DFT results

At the HSE06 level, YMoO$_{3}$ (001) (Pnma) (10.4 Å film) (remark: not the ground state) shows an electron affinity of 2.12 eV. According to BEEF-vdW, the (010) surface of Pb2SSe (Fmmm) (15.0 Å film) has an electron affinity of 3.77 eV. According to rVV10, a sheet of ErSCl (Pmmn) (2 layers) has an electron affinity of 6.50 eV. At the AM05 level, In$_{2}$PAs (100) (Pca2$_{1}$) (10.9 Å film) shows an electron affinity of 4.14 eV. According to r2SCAN, the (11$\bar{2}$0) surface of potassium lanthanum sulfide (KLaS$_{2}$) (R$\bar{3}$m) (10.6 Å film) has an electron affinity of 1.93 eV. At the PBEsol level, NaLuO$_{2}$ (10$\bar{1}$0) (R$\bar{3}$m) (9.5 Å film) shows an electron affinity of 2.42 eV. At the WC level, the (010) surface of ZnWO4 (P21/c) (11.7 Å film) shows an electron affinity of 4.84 eV. At the r2SCAN level, a (111) film of Cs2ThI6 (approximately 14 Å thick, indexed in the ordered unit cell, with Cl on the outermost I sites) shows an electron affinity of 2.07 eV. At the WC level, a neutral Cu vacancy in a sheet of CuSO4 (24-atom cell) shows an electron affinity of 7.30 eV. At the HISS level, Cd$_{3}$HgTe$_{4}$ (11$\bar{2}$0) (P3m1) (11.5 Å film) shows an electron affinity of 3.80 eV. According to PBEsol, YHOSe (010) (P2$_{1}$/m) (13.8 Å film) has an electron affinity of 2.50 eV. At the HSE12 level, the (100) surface of KFeAgF6 (C2) (8.8 Å film) shows an electron affinity of 6.37 eV. At the PBEsol level, SrCuO$_{6}$I (11$\bar{2}$0) (P312) (5.1 Å film) shows an electron affinity of 5.55 eV. According to r2SCAN, the (100) surface of Ag2ZnSiO4 (I-4) (9.9 Å film) has an electron affinity of 5.18 eV. At the r2SCAN level, wolframite-type gallium tantalate (010) (11.2 Å film) shows an electron affinity of 4.14 eV. At the HISS level, the (100) surface of AcZnPO (P4/nmm) (14.3 Å film) shows an electron affinity of 2.32 eV.